Formula  Symmetry  Case  Theory  Remark  Result
Ta-Ti-Ni-Al compound TaTi$_2$Ni$_3$Al$_{18}$  C2  -  LDA  -  density of states within about 0.4 eV of the Fermi level 0.395 states/eV per atom
V-Au compound V$_2$Au$_3$  P4/nmm  (110) slab, slab thickness = 4.6 Å  r²SCAN  not the ground state; doubtful: the cells may be in different spin or electronic states, so their differences needn't come from the stated change  magnetic moment 0.75 μB/atom
niobium ruthenium aluminum carbide (Nb$_8$RuAl$_3$C$_4$)  Imm2  Nb-site Ta (TaNb) (site 3 of 4), 12.5% Ta-doped  TASK  -  density of states within about 0.4 eV of the Fermi level 0.363 states/eV per atom
Y-Rh-Pt compound Y$_2$RhPt$_5$  Pbam  neutral Pt on the Rh site (PtRh), 32-atom supercell, referenced to the pure elements  r²SCAN+SOC  doubtful: it includes the strain energy of another functional's geometry  formation energy -0.60 eV
cadmium selenide  Pmmn  (100) slab, slab thickness = 10.8 Å  r²SCAN  -  surface energy 0.33 J/m2
magnesium cadmium zinc oxide (MgCd$_4$Zn$_3$O$_8$)  P3m1  neutral Zn vacancy (VZn) (site 1 of 3), 48 atoms/cell  r²SCAN+D3(BJ)  -  net spin moment of the cell 1.995 μB; largest spin moment on one atom 0.635 μB
magnesium copper oxide (Mg$_4$CuO$_5$)  I4/mmm  -  HSEsol  -  largest spin moment on one atom 0.773 μB
SnGeO3  Cmcm  -  rev-vdW-DF2  -  formation energy -1.53 eV/atom
SFRO  I4/m  (100) slab, slab thickness = 11.0 Å  r²SCAN+rVV10  doubtful  electron affinity 3.93 eV
Eu-Zn-Sn compound EuZn$_2$Sn$_2$  P4/nmm  (100) slab, slab thickness = 6.8 Å  HSE06  -  magnetic moment 1.42 μB/atom
palladium copper telluride (PdCuTe$_4$)  P2/m  neutral Pd vacancy (VPd), 24 atoms/cell  HSE12s  doubtful: the cells may differ in a second way, such as a distortion that only some of them made, so their differences needn't come from the stated change  density of states within about 0.4 eV of the Fermi level 0.386 states/eV per atom
Y-Cu-Al compound Y$_3$Cu$_2$Al  P4/mmm  (110) slab, slab thickness = 4.9 Å  HSE06  doubtful: it includes the strain energy of another functional's geometry  surface energy 1.14 J/m2